Simulation summary

When the ligand redistribution Sn(CH₃)₄(g) + GeH₄(g) → SnH(CH₃)₃(g) + GeH₃CH₃(g) is calculated with transition-state theory with Eckart tunneling on PBE0-D3(BJ)//ωB97X-D3(BJ) (remark: not checked against measurements), the log10 of the rate constant in cm³ molecule⁻¹ s⁻¹ (100 °C, high-pressure limit) is -51.0, the log10 of the rate constant in cm³ molecule⁻¹ s⁻¹ (200 °C, high-pressure limit) is -42.9, the log10 of the rate constant in cm³ molecule⁻¹ s⁻¹ (300 °C, high-pressure limit) is -37.6 and the log10 of the rate constant in cm³ molecule⁻¹ s⁻¹ (400 °C, high-pressure limit) is -33.8.
When the gas-phase reaction Ru(C2H5)Cp(CO)2 + Si(NH2)(OSiH3)3 → Ru(NH2)Cp(CO)2 + Si(OSiH3)3(CH2CH3) (second reactant: a molecular model of an amino group on oxide; surface modeled: silicon oxynitride) is calculated with transition-state theory with Eckart tunneling on PBE0-D3(BJ)//ωB97X-D3(BJ) (remark: not checked against measurements; part of the path wasn't followed, so the barrier may be higher), the log10 of the rate constant in cm³ molecule⁻¹ s⁻¹ (100 °C, high-pressure limit) is -53.2, the log10 of the rate constant in cm³ molecule⁻¹ s⁻¹ (200 °C, high-pressure limit) is -45.8, the log10 of the rate constant in cm³ molecule⁻¹ s⁻¹ (300 °C, high-pressure limit) is -41.0 and the log10 of the rate constant in cm³ molecule⁻¹ s⁻¹ (400 °C, high-pressure limit) is -37.5.
When the gas-phase abstraction Pt(CH3)2(CO)2 + Cl → Pt(CH2)(CH3)(CO)2 + HCl is calculated with transition-state theory with Eckart tunneling on CCSD(T)//ωB97X-D3(BJ) (remark: not checked against measurements; overstated, as the saddle lies below the reactants; its basis overbinds saddles with such heavy atoms, so the barrier is probably too low), the log10 of the rate constant in cm³ molecule⁻¹ s⁻¹ (100 °C, high-pressure limit) is -9.6, the log10 of the rate constant in cm³ molecule⁻¹ s⁻¹ (200 °C, high-pressure limit) is -9.8, the log10 of the rate constant in cm³ molecule⁻¹ s⁻¹ (300 °C, high-pressure limit) is -10.1 and the log10 of the rate constant in cm³ molecule⁻¹ s⁻¹ (400 °C, high-pressure limit) is -10.3.
When HfI₄ + HBr → HfBrI₃ + HI (gas-phase protonolysis) is calculated with transition-state theory with Eckart tunneling on PBE0-D3(BJ)//ωB97X-D3(BJ) (remark: the same calculation in ωB97M-V missed its lab check on rates), the log10 of the rate constant in cm³ molecule⁻¹ s⁻¹ (100 °C, high-pressure limit) is -14.2, the log10 of the rate constant in cm³ molecule⁻¹ s⁻¹ (200 °C, high-pressure limit) is -13.7, the log10 of the rate constant in cm³ molecule⁻¹ s⁻¹ (300 °C, high-pressure limit) is -13.4 and the log10 of the rate constant in cm³ molecule⁻¹ s⁻¹ (400 °C, high-pressure limit) is -13.2.
When the gas-phase oxidative addition of NH₃ to the rhodium complex Rh(hfac)(CO)₂, yielding RhH(hfac)(NH₂)(CO)₂ (hfac: hexafluoroacetylacetonate) is calculated with transition-state theory with Eckart tunneling on ωB97M-V//ωB97X-D3(BJ) (remark: this method missed its lab check on rates; may be far slower at low pressure), the log10 of the rate constant in cm³ molecule⁻¹ s⁻¹ (100 °C, high-pressure limit) is -36.5, the log10 of the rate constant in cm³ molecule⁻¹ s⁻¹ (200 °C, high-pressure limit) is -31.6, the log10 of the rate constant in cm³ molecule⁻¹ s⁻¹ (300 °C, high-pressure limit) is -28.4 and the log10 of the rate constant in cm³ molecule⁻¹ s⁻¹ (400 °C, high-pressure limit) is -26.0.
We ran transition-state theory with Eckart tunneling on r2SCAN-D4//ωB97X-D3(BJ) on the silylation channel of the gas-phase WO₂Cl₂ + SiH₂Cl₂ reaction leading to WO₂(SiHCl₂)Cl + HCl (remark: not checked against measurements) and found that its log10 of the rate constant in cm³ molecule⁻¹ s⁻¹ (100 °C, high-pressure limit) is -37.5, its log10 of the rate constant in cm³ molecule⁻¹ s⁻¹ (200 °C, high-pressure limit) is -32.7, its log10 of the rate constant in cm³ molecule⁻¹ s⁻¹ (300 °C, high-pressure limit) is -29.5 and its log10 of the rate constant in cm³ molecule⁻¹ s⁻¹ (400 °C, high-pressure limit) is -27.3.
We ran transition-state theory with Eckart tunneling on PW6B95-D3(BJ)//ωB97X-D3(BJ) on the ligand redistribution SiH₂Br₂(g) + BH₃(g) → SiH₃Br(g) + BH₂Br(g) (remark: not checked against measurements) and found that its log10 of the rate constant in cm³ molecule⁻¹ s⁻¹ (100 °C, high-pressure limit) is -17.7, its log10 of the rate constant in cm³ molecule⁻¹ s⁻¹ (200 °C, high-pressure limit) is -16.8, its log10 of the rate constant in cm³ molecule⁻¹ s⁻¹ (300 °C, high-pressure limit) is -16.1 and its log10 of the rate constant in cm³ molecule⁻¹ s⁻¹ (400 °C, high-pressure limit) is -15.7.
When the gas-phase abstraction Nb((CH3)3CN)(N(CH3)2)3 + OH → Nb(CH3C(CH2)(CH3)N)(N(CH3)2)3 + H2O is calculated with transition-state theory with Eckart tunneling on ωB97M-V//ωB97X-D3(BJ) (remark: not checked against measurements; overstated, as the saddle lies below the reactants; the pair may be trapped as a complex), the log10 of the rate constant in cm³ molecule⁻¹ s⁻¹ (100 °C, high-pressure limit) is -12.4, the log10 of the rate constant in cm³ molecule⁻¹ s⁻¹ (200 °C, high-pressure limit) is -12.5, the log10 of the rate constant in cm³ molecule⁻¹ s⁻¹ (300 °C, high-pressure limit) is -12.6 and the log10 of the rate constant in cm³ molecule⁻¹ s⁻¹ (400 °C, high-pressure limit) is -12.6.
When the ligand redistribution TiH₂F₂(g) + SiH₄(g) → TiH₃F(g) + SiH₃F(g) is calculated with transition-state theory with Eckart tunneling on ωB97M-V//ωB97X-D3(BJ) (remark: not checked against measurements), the log10 of the rate constant in cm³ molecule⁻¹ s⁻¹ (100 °C, high-pressure limit) is -25.0, the log10 of the rate constant in cm³ molecule⁻¹ s⁻¹ (200 °C, high-pressure limit) is -22.4, the log10 of the rate constant in cm³ molecule⁻¹ s⁻¹ (300 °C, high-pressure limit) is -20.6 and the log10 of the rate constant in cm³ molecule⁻¹ s⁻¹ (400 °C, high-pressure limit) is -19.4.
We ran transition-state theory with Eckart tunneling on PW6B95-D3(BJ)//ωB97X-D3(BJ) on the gas-phase abstraction Rh(C2H4)2(acac) + F → Rh(CH3C(O)CHC(CH2)O)(C2H4)2 + HF (acac: acetylacetonate) (remark: not checked against measurements; in ωB97M-V at 300 °C it's limited by collisions, so only an upper bound; overstated, as the saddle lies below the reactants) and found that its log10 of the rate constant in cm³ molecule⁻¹ s⁻¹ (100 °C, high-pressure limit) is -9.3, its log10 of the rate constant in cm³ molecule⁻¹ s⁻¹ (200 °C, high-pressure limit) is -9.2, its log10 of the rate constant in cm³ molecule⁻¹ s⁻¹ (300 °C, high-pressure limit) is -9.2 and its log10 of the rate constant in cm³ molecule⁻¹ s⁻¹ (400 °C, high-pressure limit) is -9.2.
We ran transition-state theory with Eckart tunneling on PBE0-D3(BJ)//ωB97X-D3(BJ) on the gas-phase ligand exchange Ni(dmap)2 + Si2H6 → NiH(dmap) + CH3N(CH3)CH2CH(CH3)OSiH2SiH3 (dmap: 1-dimethylamino-2-propoxide) (remark: not checked against measurements; needs a change of spin, so may be far slower; a path in another spin may be far faster) and found that its log10 of the rate constant in cm³ molecule⁻¹ s⁻¹ (100 °C, triplet path, high-pressure limit) is -16.9, its log10 of the rate constant in cm³ molecule⁻¹ s⁻¹ (200 °C, triplet path, high-pressure limit) is -15.1, its log10 of the rate constant in cm³ molecule⁻¹ s⁻¹ (300 °C, triplet path, high-pressure limit) is -14.9 and its log10 of the rate constant in cm³ molecule⁻¹ s⁻¹ (400 °C, triplet path, high-pressure limit) is -14.8.
We ran transition-state theory with Eckart tunneling on PW6B95-D3(BJ)//ωB97X-D3(BJ) on the ligand redistribution InH₂(CH₃)(g) + SiH₄(g) → InH₃(g) + SiH₃CH₃(g) (remark: not checked against measurements) and found that its log10 of the rate constant in cm³ molecule⁻¹ s⁻¹ (100 °C, high-pressure limit) is -31.0, its log10 of the rate constant in cm³ molecule⁻¹ s⁻¹ (200 °C, high-pressure limit) is -27.2, its log10 of the rate constant in cm³ molecule⁻¹ s⁻¹ (300 °C, high-pressure limit) is -24.8 and its log10 of the rate constant in cm³ molecule⁻¹ s⁻¹ (400 °C, high-pressure limit) is -23.0.